Computed values

Task: estimate the DD-r²SCANH with spin-orbit coupling result for Bi₂Si₂O₇ (P1̄).
Answer: DD-r²SCANH Eg(min. direct) − Eg(fundamental) 0.04 eV

Task: estimate the DD-r²SCANH with spin-orbit coupling result for RbSrYF₆ (P6̄).
Answer: DD-r²SCANH Eg(min. direct) − Eg(fundamental) 0.00 eV

Task: estimate the DD-r²SCANH with spin-orbit coupling result for monocalcium gallate (P2₁/c).
Answer: DD-r²SCANH Eg(min. direct) − Eg(fundamental) 0.00 eV

Q: What does DD-r²SCANH with spin-orbit coupling give for Ruddlesden-Popper Ba2PbO4 (I4/mmm)?
A: The DD-r²SCANH Eg(min. direct) − Eg(fundamental) is 0.72 eV.